DFT results

Calculations on Ge–Ge bond oxidation in Ge(GeH3)2F-GeH3 (a germanium cluster model) by H2O2 in aqueous solution (3 further explicit waters, etchant at 1 mol/L, multistep oxidation) with PBE0-D3(BJ)/SMD//B3LYP-D4 (remark: this method missed its lab check; ωB97M-V's barriers for Ge and SiGe are far above those from measured etch rates) yield a Δ‡G at 25 °C (greatest increase from the reactants or any preceding local minimum) of 123.4 kJ mol⁻¹ and a log10(k_Eyring/s⁻¹) per bond at 25 °C with 1 mol/L etchant of -8.8.
Calculations on the aqueous cleavage of the Si-F bond of Si(OSiH3)3-F (a cluster model of fluorinated SiO2) by OH⁻ (3 further explicit waters, etchant at 1 mol/L, associative path) with DLPNO-CCSD(T)/CBS//B3LYP-D4 plus ωB97M-V/SMD solvation (remark: this method missed its lab check; rough, as its top isn't a saddle) yield a Δ‡G at 25 °C (greatest increase from the reactants or any preceding local minimum) of 49.5 kJ mol⁻¹ and a log10(k_Eyring/s⁻¹) per bond at 25 °C with 1 mol/L etchant of 4.1.
With r2SCAN-D4/SMD//B3LYP-D4, we obtain for the bond-cleaving attack of water, assisted by H3PO4, on the Si–O bond of the SiON cluster model Si(NH2)3-OSiH3 in the aqueous phase (3 further explicit waters, etchant at 1 mol/L, an alternative to the lowest path found, associative path) (remark: this method missed its lab check) a Δ‡G at 25 °C (greatest increase from the reactants or any preceding local minimum) of 92.8 kJ mol⁻¹.
Calculations on the aqueous cleavage of the Si-O bond of Si(OH)2-O in the ring Si(OH)2O(SiH2O)4 (a cluster model of SiO2) by acid hydrolysis with H3O⁺ (3 further explicit waters, etchant at 1 mol/L, associative path) with ωB97M-V/SMD//B3LYP-D4 (remark: this method missed its lab check; probably too high, as the hydronium must stay beside the bond) yield a Δ‡G at 25 °C (greatest increase from the reactants or any preceding local minimum) of 87.4 kJ mol⁻¹, a log10(k_Eyring/s⁻¹) per bond at 25 °C with 1 mol/L etchant of -2.5 and a base-10 logarithm of the second-order rate constant per bond in L/(mol·s) from the Eyring equation at 25 °C and infinite dilution of -2.5.
With ωB97M-V/SMD//B3LYP-D4, we obtain for Ge-H oxidation of the Ge model cluster Ge(GeH3)(OH)2-H by HO2⁻(aq) (3 further explicit waters, etchant at 1 mol/L, an alternative to the lowest path found, one-step oxidation) (remark: this method missed its lab check; probably too high, as this functional overestimates saddles with a long O-O bond; ωB97M-V's barriers for Ge and SiGe are far above those from measured etch rates) a Δ‡G at 25 °C (greatest increase from the reactants or any preceding local minimum) of 128.7 kJ mol⁻¹.
Calculations on wet-chemical Si-Si bond oxidation by aqueous peracetic acid in a SiH2(OH)-Si(SiH3)3 cluster representing silicon (3 further explicit waters, etchant at 1 mol/L, multistep oxidation) with PBE0-D3(BJ)/SMD//B3LYP-D4 (remark: this method missed its lab check) yield a Δ‡G at 25 °C (greatest increase from the reactants or any preceding local minimum) of 67.7 kJ mol⁻¹ and a log10(k_Eyring/s⁻¹) per bond at 25 °C with 1 mol/L etchant of 0.9.
With ωB97M-V/C-PCM//B3LYP-D4, we obtain for NH3-promoted Si–C hydrolysis in water of SiF3-CH3 (a cluster model of low-k organosilicate glass) (3 further explicit waters, etchant at 1 mol/L, an alternative to the lowest path found, associative path) (remark: this method missed its lab check) a Δ‡G at 25 °C (greatest increase from the reactants or any preceding local minimum) of 142.7 kJ mol⁻¹.
With LC-ωPBE-D3(BJ)/SMD//B3LYP-D4, we obtain for aqueous Si–Si hydrolysis of the silicon model cluster Si(SiH3)2(OH)–SiH3 (1 further explicit water, in pure water, direct path with no adduct) (remark: this method missed its lab check) a Δ‡G at 25 °C (greatest increase from the reactants or any preceding local minimum) of 143.9 kJ mol⁻¹ and a log10 of the Eyring rate constant per bond (s⁻¹) in pure water at 25 °C of -12.4.